Simulation summary

wurtzite Al0.75Sc0.25N with Ga on 8.33% of the cation sites ((0001) film at +3% biaxial strain, one quasi-random Al32Sc12Ga4N48 cell, uniform polarization reversal through the layered hexagonal structure) was studied in r²SCAN+rVV10 (remark: this method missed its lab check; real films switch at far lower fields), where its E_c,int from the path's maximum slope, forward direction equals 15.3 MV/cm and its intrinsic switching field from the maximum slope of the energy path, backward equals 14.8 MV/cm. thermal ALD of IrSi on Si-terminated IrSi(011) (b < a < c setting) using Ir(CH2CHCH2)(CO)3 followed by SiH3CH3 (doses: 10 Pa for 2 s then 100 Pa for 10 s, with 5 s purges) was studied in a mean-field microkinetic model on optB88-vdW//rev-vdW-DF2 (worse than guessing on published processes) (remark: this model missed its lab check; growth from the precursor alone may be false; the model has no sink for the precursor's carbon, so any that stays limits growth; unlimited, CVD-like growth from an endless supply of gas, off the film's composition, with solid C favoured), where its net Ir growth per cycle at 400 °C equals 640 atoms/nm² and its net Si growth per cycle at 400 °C equals 1100 atoms/nm². Triethylaluminium adsorbed on amorphous SiO2 with 4.1×10¹⁴ OH/cm² (1.45 nm² surface unit cell) was studied in r²SCAN+rVV10 (remark: one patch of a glass that a learned potential made; the slab has a lower form), where its shortest aluminum–oxygen distance, from the molecule to the surface equals 1.97 Å and its total Bader charge of the adsorbed molecule equals 0.06 e. polar orthorhombic (Pca21) ZrO2 with Sc on 6.25% of the cation sites and compensating vacancies on 1.56% of the O sites ((001) film at 0% biaxial strain, one quasi-random Zr30Sc2O63 cell, uniform polarization reversal with the polar and spacer layers swapping roles) was studied in DFT (LDA) (remark: the same calculation in r2SCAN+rVV10 missed its lab check; real films switch at far lower fields), where its E_c,int from the path's maximum slope, forward direction equals 7.9 MV/cm and its intrinsic switching field from the maximum slope of the energy path, backward equals 6.5 MV/cm. An O atom (bonded to 3 Hf at 2.03 to 2.24 Å; 2.2 Å from the defect's centre; 2.9 Å into the monoclinic HfO2 from the interface) at an O vacancy (charge +2; 1.8 Å into the monoclinic HfO2 from the interface) in a stack of monoclinic HfO2(001) on amorphous SiO2 was studied in HSE06 ΔSCF (remark: atoms' shifts narrowly missed their lab check; one small model of the interface; atoms move off their sites), where its O 1s core-level shift relative to the mean binding energy inside the defect-free monoclinic HfO2 equals 0.59 eV. Within r²SCAN+rVV10, F-substituted hydroxylated β-Ga2O3(010) (5.8 OH/nm² replaced, out of 5.8 terminal and 5.8 bridging OH/nm²) (surface unit cell of 1.37 nm²) is found to have a Q_Bader (mean) of added F bound to 1 Ga of -0.75 e and a ⟨d(F–Ga)⟩ for added F bonded to 1 Ga of 1.787 Å. Within DFT (r2SCAN), Al on Si's site next to interstitial Cu in diamond cubic Si (space group Fd-3m) (charge 0, C3v symmetry) is found to have a minimum Al-Si bond distance at the defect in the 64-site cell with one k-point of 2.355 Å and a net μ_spin of 0 Bohr magnetons. the aqueous cleavage of the Si-O bond of Si(OSiH3)F2-OSiH3 (a cluster model of SiO2) by acid hydrolysis with H3O⁺ (3 further explicit waters, etchant at 1 mol/L, associative path) was studied in ωB97M-V/SMD//B3LYP-D4 (remark: this method missed its lab check; the change with temperature is unreliable; probably too high, as the hydronium must stay beside the bond), where its largest free energy barrier at 80 °C measured from the reactants or any preceding minimum equals 91.6 kJ/mol, its per-bond log10 TST rate (rate in s⁻¹) for 1 M etchant at T = 80 °C equals -0.7, its largest free energy barrier at 160 °C measured from the reactants or any preceding minimum equals 109.3 kJ/mol and its per-bond log10 TST rate (rate in s⁻¹) for 1 M etchant at T = 160 °C equals -0.2. wurtzite ZnO:In with 4.17% cation-site substitution and 2.08% of cation sites vacant for charge compensation (fully relaxed, single Zn45In2O48 SQS) was studied in DFT (r2SCAN) (remark: not checked against measurements), where its c-axis longitudinal acoustic velocity with piezoelectric stiffening equals 5.90 km s⁻¹. Within r²SCAN+rVV10, a Cl atom (bonded to Ta, and to Hf of the surface; Cl-Ta 2.48 Å, Cl-surface Hf 2.62 Å) of intact adsorbed TaCl5 on hydroxylated monoclinic HfO2(-111), with 2.3 terminal OH and 2.3 bridging OH per nm² (coverage 0.76 per nm²) (remark: a bond of the surface opens) is found to have a vertical distance above the highest heavy atom of the adsorbate-free surface of 1.0 Å. Within r²SCAN+rVV10, an unsupported 8-cation-layer ZrO2 (011) slab cleaved from the monoclinic P21/c phase (H2O coverage of 5 per 38 Å² on each side) (remark: not checked against measurements) is found to have a mean d(M–O_3c) at the surface of 2.10 Å, an average q_Bader of surface O bound to 3 cations of -1.31 e, an average bond length of surface OH bonded to 1 metal atom of 2.12 Å, an average Bader charge per surface OH with 1 cation neighbor of -0.69 e, an average metal–OH bond length of surface μ_2-OH of 2.15 Å and an average q_Bader of surface OH bound to 2 cations of -0.68 e. the reaction MoCpN* → Mo(Cp)* + N* on Mo(110) was studied in RPBE//rev-vdW-DF2 (remark: this method puts whole depositions too far uphill), where its surface reaction energy ΔE, each adsorbate in its own cell equals 0.41 eV.